Computed values

PET-MAD-S 1.6 (machine-learned potential) predicts that Au₂CuSn₃ intermetallic in P6₃/mcm, hexagonal (biaxial ε_∥ = +1%, (0001) plane) has an elastic strain energy of 1.671 meV per atom and a mean in-plane stress σ_∥ (positive = tensile) of 1.229 GPa.
DFT (r2SCAN) predicts that Ge₂GaSbTe₅ in Cm, monoclinic has a crystal density of 5.712 g/cm3, a mean nearest-neighbour distance of 2.722 Å, a lattice constant a of 13.14 Å, a lattice parameter b of 6.038 Å, a c-axis lattice parameter of 9.642 Å and an angle β between the conventional lattice vectors a and c of 132.2 deg.
DFT (PBEsol) predicts that ordered MnS₀.₅Te₀.₅ in R3̄m, rhombohedral (uniaxial strain ε = +2.4% along [0001]) has a magnetic moment of 0.00 Bohr magnetons per atom.
DFT (PBE) predicts that ordered Ta₁.₅Nb₀.₅O₅ in Pm, monoclinic has a lattice constant a of 3.927 Å, a lattice parameter b of 3.863 Å, a c-axis lattice parameter of 13.10 Å, a crystal density of 6.651 g/cm3, a mean nearest-neighbour distance of 1.902 Å and an angle β between the conventional lattice vectors a and c of 90.05 deg.
PET-MAD-S 1.6 (machine-learned potential) gives ordered In₀.₅Ga₀.₂₅Al₀.₂₅P in I4̄, tetragonal (biaxial ε_∥ = -2%, (100) plane) a mean atomic volume of 22.4 Å^3/atom.
DFT (PBE) predicts that Ti₂CN in P3̄m1, trigonal (uniaxial strain ε = +1.5% along [0001]) has a calculated VBM–CBM gap of 0.00 eV.
PBE+U predicts that Gd2Ni4Si5 in Cmcm has a lattice constant a of 10.34 Å, a lattice parameter b of 6.258 Å and a c-axis lattice parameter of 10.56 Å.
r²SCAN0 gives Mg3ZnS4 in Pm-3m (-2.25% biaxial strain in the (001) plane) (remark: doubtful: the step to a band edge, which was taken from another method's bands, may not hold here) a calculated min. direct gap of 2.396 eV.
DFT (r2SCAN) gives ordered Ga₀.₇₅Al₀.₂₅P₀.₇₅As₀.₂₅ in Cm, monoclinic (+3% biaxial strain parallel to (001), zero out-of-plane strain) an average electron effective mass of 0.11 m_0.
DFT (LDA) predicts that Al3AsSb2 in P3m1 has a bulk modulus B of 61 GPa.
DFT (PBE) gives ZnMg₅SSe₅ in Pm, monoclinic an average electron effective mass of 0.20 m_0.
GFN1-xTB (tight binding) gives PbGe₄Si₇ in Cm, monoclinic (remark: without LO-TO splitting) an ω_max(Γ) of 436 cm-1.